the reaction CH3CCH* → CH3CC* + H* on Ni-terminated δ-Ni2Si(100) (axes b < a < c) by harmonic transition-state theory on optB88-vdW//rev-vdW-DF2 (remark: the same calculation in rev-vdW-DF2 missed its lab check on barriers) => log10 k_fwd (s⁻¹) at 200 °C 3.2, log10 k_fwd (s⁻¹) at 300 °C 5.0, log10 k_fwd (s⁻¹) at 400 °C 6.2, log10(k_rev/s⁻¹) at 300 °C, per site at unit coverages 6.9, log₁₀ of the surface reaction probability per collision from the gas phase at 300 °C 0.0
elementary step TiI4* + AlCl3* → AlCl3I* + TiI3* on the Al-terminated (110) surface of γ-TiAl by harmonic transition-state theory on r2SCAN+rVV10//rev-vdW-DF2 (remark: the same calculation in rev-vdW-DF2 missed its lab check on barriers; the energy of spin polarization is rev-vdW-DF2's; an adsorbed state has a lower form, perhaps behind a barrier; DFT didn't follow the whole path; the slab's lower magnetic state isn't used) => log10 of the site-normalized forward rate constant in s⁻¹ at unit coverages, 200 °C 11.0, log10 of the site-normalized forward rate constant in s⁻¹ at unit coverages, 300 °C 11.2, log10 of the site-normalized forward rate constant in s⁻¹ at unit coverages, 400 °C 11.3
elementary step cyclo[CH(SiCl2)CHCHCHCH]* → cyclo[CH(SiCl)CHCHCHCH]* + Cl* over Si-terminated IrSi(011) (lattice parameters b < a < c) by harmonic transition-state theory on RPBE//rev-vdW-DF2 => log10 k_fwd (s⁻¹) at 200 °C 9.3, log10 k_fwd (s⁻¹) at 300 °C 9.9, log10 k_fwd (s⁻¹) at 400 °C 10.4, log10(k_rev/s⁻¹) at 300 °C, per site at unit coverages 8.2
ALD surface step N2H4* + F* → NH2NH* + HF* on Mo(110) with 7.1 nm⁻² of preadsorbed F, simulation cell of 1.12 nm² in the surface plane by harmonic transition-state theory on rev-vdW-DF2 (remark: this method missed its lab check on clean surfaces' barriers; the layer rearranges into a higher form than its reference, and a lower one may exist) => log10 of the site-normalized forward rate constant in s⁻¹ at unit coverages, 200 °C 5.5, log10 of the site-normalized forward rate constant in s⁻¹ at unit coverages, 300 °C 6.8, log10 of the site-normalized forward rate constant in s⁻¹ at unit coverages, 400 °C 7.7
surface reaction CH3CH(CH3)NCH(ads) + O(ads) → CH3CH(CH3)NC(ads) + OH(ads) on Ni(111) by harmonic transition-state theory on optB88-vdW//rev-vdW-DF2 (remark: the same calculation in rev-vdW-DF2 missed its lab check on barriers) => log10 of the site-normalized forward rate constant in s⁻¹ at unit coverages, 200 °C 1.1, log10 of the site-normalized forward rate constant in s⁻¹ at unit coverages, 300 °C 3.4, log10 of the site-normalized forward rate constant in s⁻¹ at unit coverages, 400 °C 4.9, log10(k_rev/s⁻¹) at 300 °C, per site at unit coverages 1.8
the reaction NH3* + Cl* → NH2* + HCl* on Al-terminated RuAl(100) by harmonic transition-state theory on optB88-vdW//rev-vdW-DF2 (remark: the same calculation in rev-vdW-DF2 missed its lab check on barriers; a lower minimum lies just before the saddle) => log10 of the site-normalized forward rate constant in s⁻¹ at unit coverages, 200 °C -3.9, log10 of the site-normalized forward rate constant in s⁻¹ at unit coverages, 300 °C -1.1, log10 of the site-normalized forward rate constant in s⁻¹ at unit coverages, 400 °C 0.9
SiBrI3(ads) → SiI3(ads) + Br(ads) on Si-terminated tetragonal MoSi2(112) by harmonic transition-state theory on optB88-vdW//rev-vdW-DF2 (remark: the same calculation in rev-vdW-DF2 missed its lab check on barriers) => log10 k_fwd (s⁻¹) at 200 °C 10.7, log10 k_fwd (s⁻¹) at 300 °C 11.1, log10 k_fwd (s⁻¹) at 400 °C 11.4, log10(k_rev/s⁻¹) at 300 °C, per site at unit coverages -2.9, log₁₀ of the surface reaction probability per collision from the gas phase at 300 °C 0.0
the reaction Al(CH3CH(CH2)CH3)2(EtCp)* → Al(CH3CH(CH2)CH3)(EtCp)* + CH3CH(CH2)CH3* on Al/Ni-terminated NiAl(110) by harmonic transition-state theory on r2SCAN+rVV10//rev-vdW-DF2 (remark: the same calculation in rev-vdW-DF2 missed its lab check on barriers) => log10 k_fwd (s⁻¹) at 200 °C 11.3, log10 k_fwd (s⁻¹) at 300 °C 11.5, log10 k_fwd (s⁻¹) at 400 °C 11.6, log10(k_rev/s⁻¹) at 300 °C, per site at unit coverages 7.0, log₁₀ of the surface reaction probability per collision from the gas phase at 300 °C 0.0
SiClF3(ads) → SiClF2(ads) + F(ads) on Si-terminated tetragonal WSi2(112) by harmonic transition-state theory on rev-vdW-DF2 (remark: this method missed its lab check on barriers) => log10 k_fwd (s⁻¹) at 200 °C 4.1, log10 k_fwd (s⁻¹) at 300 °C 5.4, log10 k_fwd (s⁻¹) at 400 °C 6.4, log10(k_rev/s⁻¹) at 300 °C, per site at unit coverages -3.9, log₁₀ of the surface reaction probability per collision from the gas phase at 300 °C -8.1
I loss from SiIN(C(CH3)(NCH3))(CH3)* to give SiN(C(CH3)(NCH3))(CH3)* + I* on the Ru/Si-terminated (110) facet of RuSi (CsCl prototype) by harmonic transition-state theory on RPBE//rev-vdW-DF2 (remark: the surface itself rearranges) => log10 k_fwd (s⁻¹) at 200 °C 8.2, log10 k_fwd (s⁻¹) at 300 °C 8.9, log10 k_fwd (s⁻¹) at 400 °C 9.4, log10(k_rev/s⁻¹) at 300 °C, per site at unit coverages 10.7
the reaction Ni(CH3N(CH3)CH2C(CH3)O)* → Ni* + CH3N(CH3)CH2C(CH3)O* on Si-terminated NiSi2(111) by harmonic transition-state theory on r2SCAN+rVV10//rev-vdW-DF2 (remark: the same calculation in rev-vdW-DF2 missed its lab check on barriers; the surface itself rearranges; an earlier saddle may be higher) => log10 k_fwd (s⁻¹) at 200 °C 6.1, log10 k_fwd (s⁻¹) at 300 °C 7.4, log10 k_fwd (s⁻¹) at 400 °C 8.2, log10(k_rev/s⁻¹) at 300 °C, per site at unit coverages 7.9
surface reaction CCHCHC(O)CHC_ads → CCHCHCCHC_ads + O_ads on single-crystal Rh(111) by harmonic transition-state theory on optB88-vdW//rev-vdW-DF2 (remark: the same calculation in rev-vdW-DF2 missed its lab check on barriers) => log10 k_fwd (s⁻¹) at 200 °C 4.8, log10 k_fwd (s⁻¹) at 300 °C 6.2, log10 k_fwd (s⁻¹) at 400 °C 7.3, log10(k_rev/s⁻¹) at 300 °C, per site at unit coverages 3.2
Cl–H bond scission in adsorbed HCl on Ir(111) with a Cl precoverage of 6.8 × 10^14 cm⁻², simulation cell of 1.03 nm² in the surface plane by harmonic transition-state theory on RPBE//rev-vdW-DF2 (remark: an adsorbed state may be short-lived) => log10 k_fwd (s⁻¹) at 200 °C 8.4, log10 k_fwd (s⁻¹) at 300 °C 9.0, log10 k_fwd (s⁻¹) at 400 °C 9.5
breakdown of (CH3)2NNH2 already adsorbed on copper (111) into N(CH3)2* and NH2* by harmonic transition-state theory on optB88-vdW//rev-vdW-DF2 (remark: the same calculation in rev-vdW-DF2 missed its lab check on barriers) => log10 k_fwd (s⁻¹) at 200 °C 6.2, log10 k_fwd (s⁻¹) at 300 °C 7.5, log10 k_fwd (s⁻¹) at 400 °C 8.5, log10(k_rev/s⁻¹) at 300 °C, per site at unit coverages 2.2, log₁₀ of the surface reaction probability per collision from the gas phase at 300 °C -2.1
the reaction HCl* → Cl* + H* on Al/Sc-terminated Al3Sc(111) precovered with 8.6 Cl per nm², 1.16 nm² cell by harmonic transition-state theory on rev-vdW-DF2 (remark: this method missed its lab check on clean surfaces' barriers) => log10 k_fwd (s⁻¹) at 200 °C 8.8, log10 k_fwd (s⁻¹) at 300 °C 9.2, log10 k_fwd (s⁻¹) at 400 °C 9.6, log10(k_rev/s⁻¹) at 300 °C, per site at unit coverages -1.0, log₁₀ of the reaction probability per gas-surface collision at 300 °C, without blocking by the layer -3.3
reaction Ti(CH3CH(CH3)O)2(NH2)* → Ti(CH3CH(CH3)O)2* + NH2* on N/Ti-terminated TiN(100) by harmonic transition-state theory on optB88-vdW//rev-vdW-DF2 (remark: the same calculation in rev-vdW-DF2 missed its lab check on barriers) => log10 k_fwd (s⁻¹) at 200 °C -0.6, log10 k_fwd (s⁻¹) at 300 °C 1.8, log10 k_fwd (s⁻¹) at 400 °C 3.4, log10(k_rev/s⁻¹) at 300 °C, per site at unit coverages 9.7